Calculations on InAs (space group F-43m) doped with Si to 1.1×10²¹ cm⁻³ (6.25% substitution of As) (periodic array of neutral dopants, at the undoped r2SCAN+rVV10 lattice, no spin-orbit coupling) with LAK on r2SCAN geometries (remark: not checked against measurements) yield a number of free holes per dopant of 1.